Calculated properties

Calculations on Mg$_{2}$FePt$_{9}$ (space group P4/mmm, #123) with r²SCAN yield a states at the Fermi level per eV per atom of its element (Fe 3d) of 0.38 and a states at the Fermi level per eV per atom of its element (Pt 5d) of 0.83.
Calculations on CaSn$_{4}$ (space group Imma, #74) with r²SCAN yield a states at the Fermi level per eV per atom of its element (Ca 3d) of 0.28, a states at the Fermi level per eV per atom of its element (Sn 5s) of 0.071 and a states at the Fermi level per eV per atom of its element (Sn 5p) of 0.37.